Ce2GdMn6Si6 (Fmmm, orthorhombic) by optPBE-vdW (remark: doubtful: it includes the strain energy of another functional's geometry) => alloy formation enthalpy from the I4/mmm parent compounds GdMn2Si2 and CeMn2Si2 -1.161 meV atom⁻¹